cubic BN, Hf_i migration, path: the lowest for long-range travel, charge +4 / GGA-PBEsol (remark: not checked against measurements) / migration barrier 3.99 eV / ΔVm (> 0 if the migration barrier rises under compression) 3.2 Å^3 / rate of change of the diffusion barrier with equibiaxial tensile strain in the (001) plane, lowest value over orientations -225 meV/% / maximum ∂Em/∂ε_biax over orientations, (001) plane, tensile strain positive -49 meV/% / min. dE_m/dε over orientations (uniaxial stress ∥ [110], tensile ε > 0) -275 meV/% / highest change in migration barrier per unit tensile strain over all orientations, uniaxial stress along [110] 92 meV/%
ZrN (Fm-3m, no. 225), Y diffusion via vacancies, replacing zirconium, with a zirconium-site vacancy as its partner / r²SCAN (remark: not checked against measurements; activation energies built on it missed their lab check) / 3D migration barrier 4.39 eV / energy of the highest solute–vacancy exchange transition state above the lowest-energy solute–vacancy pair 4.08 eV
Ru (P63/mmc, no. 194), Ca diffusion via vacancies, replacing ruthenium, with a ruthenium-site vacancy as its partner / r²SCAN (remark: not checked against measurements) / 3D migration barrier 2.32 eV / vacancy–solute binding energy, positive for attraction 0.86 eV
diffusion of the Ni self-interstitial along the coincidence interface of NiAl(110) with Ta-terminated WC-type TaN(0001), 13:20 surface unit cells, twist angle 16.1°, in-plane strain in TaN of 1.5% and -0.6% / r²SCAN (remark: this method missed its lab check; an idealized interface) / activation energy for migration along [001] 1.49 eV / activation energy for migration along [1-10] 1.49 eV / lowest-direction migration energy relative to bulk 1.27 eV / migration barrier in the easiest direction minus the bulk's, plus the segregation energy -1.43 eV
Ta2C (P-3m1, no. 164), Zn_i migration / RPBE on r²SCAN geometries (remark: not checked against measurements) / migration barrier within the (001) plane 3.50 eV / upper bound on the migration barrier for three-dimensional diffusion 4.23 eV / highest saddle-point energy along the Zn diffusion path relative to bulk Zn 8.25 eV
TaN (P-62m, no. 189), Mn diffusion via vacancies, replacing tantalum, with a tantalum-site vacancy as its partner / optB86b-vdW on r²SCAN geometries (remark: not checked against measurements; activation energies built on it missed their lab check) / migration barrier within the (001) plane 4.15 eV / upper bound on the migration barrier for three-dimensional diffusion 4.56 eV / energy of the highest solute–vacancy exchange transition state above the lowest-energy solute–vacancy pair 1.34 eV
Ta2N (P-31m, no. 162), Ga_i migration / RPBE on r²SCAN geometries (remark: not checked against measurements) / migration barrier within the (001) plane 1.57 eV / 3D migration barrier 2.75 eV / highest saddle-point energy along the Ga diffusion path relative to bulk Ga 7.07 eV / true interstitial energy above the ground-state configuration on a host lattice site 0.26 eV / interstitial migration energy Em along a path that never takes a substitutional site 1.31 eV
V2AlC (P63/mmc), Rh migration by the vacancy mechanism, on Al's site, paired with a vacancy of Al / optB86b-vdW on r²SCAN geometries (remark: not checked against measurements; activation energies built on it missed their lab check) / migration barrier within the (001) plane 0.93 eV / energy of the highest solute–vacancy exchange transition state above the lowest-energy solute–vacancy pair 0.93 eV
diffusion of the pair of substitutional Al and a vacancy on Ti sites along the Σ3 (111)[1-10] symmetric tilt grain boundary in rock-salt TiN / r²SCAN (remark: not checked against measurements) / activation energy for migration along [1-10] 3.93 eV / activation energy for migration along [11-2] 3.93 eV / lowest-direction migration energy relative to bulk 0.12 eV / migration barrier in the easiest direction minus the bulk's, plus the segregation energy 0.19 eV
TiSi2 (Fddd), Sc migration by the vacancy mechanism, on Ti's site, paired with a vacancy of Ti, axes a < b < c / RPBE on r²SCAN geometries (remark: not checked against measurements; an upper bound; activation energies built on it missed their lab check) / Em along [101] 3.67 eV / upper bound on the migration barrier for three-dimensional diffusion 3.72 eV / energy of the highest solute–vacancy exchange transition state above the lowest-energy solute–vacancy pair 3.33 eV
zinc-blende GaP (F-43m, no. 216), Mo_i migration, path: the lowest for long-range travel, charge 0 / HSE06 (remark: a change of spin could lower the barrier; not checked against measurements) / migration barrier 1.66 eV / ΔVm (> 0 if the migration barrier rises under compression) 17.5 Å^3 / rate of change of the diffusion barrier with equibiaxial tensile strain in the (001) plane, lowest value over orientations -128 meV/% / maximum ∂Em/∂ε_biax over orientations, (001) plane, tensile strain positive -73 meV/% / min. dE_m/dε over orientations (uniaxial stress ∥ [110], tensile ε > 0) -86 meV/% / highest change in migration barrier per unit tensile strain over all orientations, uniaxial stress along [110] -1 meV/%
NiAl (Pm-3m, no. 221), Sn diffusion via vacancies, starting from an Sn_Ni–V_Ni pair, whose minimum-energy arrangement puts Sn on the Al sublattice / RPBE on r²SCAN geometries (remark: not checked against measurements; an upper bound; activation energies built on it missed their lab check) / 3D migration barrier 2.33 eV / energy of the highest solute–vacancy exchange transition state above the lowest-energy solute–vacancy pair 1.19 eV
diffusion of the pair of substitutional Sn and a vacancy on Si sites in bulk C11b WSi2 / r²SCAN (remark: not checked against measurements) / migration energy 0.94 eV
Ti2AlC (P63/mmc, no. 194), Fe diffusion via vacancies, replacing aluminum, with an aluminum-site vacancy as its partner / RPBE on r²SCAN geometries (remark: not checked against measurements; activation energies built on it missed their lab check) / migration barrier within the (001) plane 0.80 eV / energy of the highest solute–vacancy exchange transition state above the lowest-energy solute–vacancy pair 0.40 eV
ZB InP, Zr_i migration, path: the lowest for long-range travel, charge +4 / HSE06 / migration barrier 2.51 eV
NbN (P-6m2, no. 187), Cd_i migration / r²SCAN (remark: not checked against measurements; a lower, disordered structure isn't counted) / migration barrier within the (001) plane 2.09 eV / 3D migration barrier 2.71 eV / highest saddle-point energy along the Cd diffusion path relative to bulk Cd 16.05 eV / true interstitial energy above the ground-state configuration on a host lattice site 1.00 eV / interstitial migration energy Em along a path that never takes a substitutional site 1.71 eV
RhSi (Pnma, no. 62), Nb_i migration, lattice parameters b < a < c / RPBE on r²SCAN geometries (remark: not checked against measurements) / Em along [010] 1.15 eV / 3D migration barrier 1.56 eV / highest saddle-point energy along the Nb diffusion path relative to bulk Nb 4.59 eV / true interstitial energy above the ground-state configuration on a host lattice site 0.62 eV / interstitial migration energy Em along a path that never takes a substitutional site 0.53 eV
diffusion of the interstitial N along the coincidence interface of C54 TiSi2(001) with N-terminated wurtzite AlN(000-1), supercell of 4:9 surface unit cells, 0.1° in-plane rotation, 2.5% and 1.9% strain applied to AlN, indexed with a < b < c / GGA-PBEsol (remark: the same calculation in r2SCAN missed its lab check; an idealized interface) / activation energy for migration along [110] 1.73 eV / activation energy for in-plane migration normal to [110] 1.73 eV / lowest-direction migration energy relative to bulk 0.92 eV / migration barrier in the easiest direction minus the bulk's, plus the segregation energy -1.21 eV
Ni2Si (Pnma), Cu migration by the interstitial mechanism, axes b < a < c / RPBE on r²SCAN geometries (remark: not checked against measurements) / Em along [010] 0.35 eV / 3D migration barrier 0.50 eV / highest saddle-point energy along the Cu diffusion path relative to bulk Cu 3.76 eV
TiB2 (P6/mmm), Au migration by the vacancy mechanism, on Ti's site, paired with a vacancy of Ti / RPBE on r²SCAN geometries (remark: not checked against measurements; an upper bound; activation energies built on it missed their lab check) / migration barrier within the (001) plane 5.00 eV / upper bound on the migration barrier for three-dimensional diffusion 8.37 eV / energy of the highest solute–vacancy exchange transition state above the lowest-energy solute–vacancy pair 0.69 eV
hexagonal close-packed Ti, diffusion of Ti-site Pd via Ti vacancies, path: the lowest for long-range travel within one plane / GGA-PBEsol / migration barrier 0.77 eV
V2N (P-31m, no. 162), Re diffusion via vacancies, replacing vanadium, with a vanadium-site vacancy as its partner / RPBE on r²SCAN geometries (remark: not checked against measurements; activation energies built on it missed their lab check) / migration barrier within the (001) plane 3.28 eV / upper bound on the migration barrier for three-dimensional diffusion 3.34 eV / energy of the highest solute–vacancy exchange transition state above the lowest-energy solute–vacancy pair 3.28 eV
HfB2 (P6/mmm, no. 191), Re diffusion via vacancies, replacing hafnium, with a hafnium-site vacancy as its partner / PBEsol on r²SCAN geometries (remark: not checked against measurements; activation energies built on it missed their lab check) / migration barrier within the (001) plane 6.35 eV / upper bound on the migration barrier for three-dimensional diffusion 9.25 eV / energy of the highest solute–vacancy exchange transition state above the lowest-energy solute–vacancy pair 6.35 eV
Ni2Al3 (P-3m1), In migration by the vacancy mechanism, starting from In on Ni's site and a vacancy of Ni, whose lowest pair has In moved to Al's site / optB86b-vdW on r²SCAN geometries (remark: not checked against measurements; an upper bound; activation energies built on it missed their lab check) / migration barrier within the (001) plane 2.40 eV / upper bound on the migration barrier for three-dimensional diffusion 2.76 eV / energy of the highest solute–vacancy exchange transition state above the lowest-energy solute–vacancy pair 1.80 eV
ZrB2 (P6/mmm), Li migration by the interstitial mechanism / optB86b-vdW on r²SCAN geometries (remark: not checked against measurements) / migration barrier within the (001) plane 0.94 eV / 3D migration barrier 1.83 eV
diffusion of the interstitial N along the (101) twin boundary in MnP-type NiSi / r²SCAN (remark: not checked against measurements; some host atoms leave their sites in the lowest form) / activation energy for migration along [-101] 1.83 eV
diffusion of the interstitial H along the coincidence interface of Al3Sc(111) with Ti(0001), matched at 1:4 surface cells, rotated by 0°, Ti strained by -1.6% and -1.6% / r²SCAN (remark: this method missed its lab check; an idealized interface) / activation energy for migration along [10-1] 0.90 eV / activation energy for migration along [-12-1] 0.90 eV / lowest-direction migration energy relative to bulk 0.74 eV / migration barrier in the easiest direction minus the bulk's, plus the segregation energy -0.74 eV
RhAl (Pm-3m, no. 221), Ag diffusion via vacancies, replacing aluminum, with an aluminum-site vacancy as its partner / r²SCAN (remark: not checked against measurements; activation energies built on it missed their lab check) / 3D migration barrier 2.55 eV / energy of the highest solute–vacancy exchange transition state above the lowest-energy solute–vacancy pair 2.55 eV
W2C (P-31m, no. 162), Pt diffusion via vacancies, replacing tungsten, with a tungsten-site vacancy as its partner / optB86b-vdW on r²SCAN geometries (remark: not checked against measurements; activation energies built on it missed their lab check) / 3D migration barrier 2.86 eV
diffusion of the pair of substitutional Ta and a vacancy on Si sites along the coincidence interface of tetragonal MoSi2(110) with Ti-terminated TiN(111), 4:9 surface unit cells, twist angle 0.1°, in-plane strain in TiN of 0.9% and 0.6% / GGA-PBEsol (remark: the same calculation in r2SCAN missed its lab check; an idealized interface) / activation energy for migration along [-111] 2.11 eV / activation energy for in-plane migration normal to [-111] 2.11 eV / lowest-direction migration energy relative to bulk 0.87 eV
IrSi (Pnma, no. 62), Ge diffusion via vacancies, replacing silicon, paired with a silicon vacancy, b the shortest and c the longest axis / optB86b-vdW on r²SCAN geometries (remark: not checked against measurements; activation energies built on it missed their lab check) / Em along [010] 1.31 eV / upper bound on the migration barrier for three-dimensional diffusion 1.93 eV / energy of the highest solute–vacancy exchange transition state above the lowest-energy solute–vacancy pair 1.05 eV
MoC (P-6m2, no. 187), Ni diffusion via vacancies, replacing carbon, with a carbon-site vacancy as its partner / HSE06 on r²SCAN geometries (remark: not checked against measurements; a hybrid on so coarse a k-mesh is unreliable in a metal; activation energies built on it missed their lab check) / migration barrier within the (001) plane 1.92 eV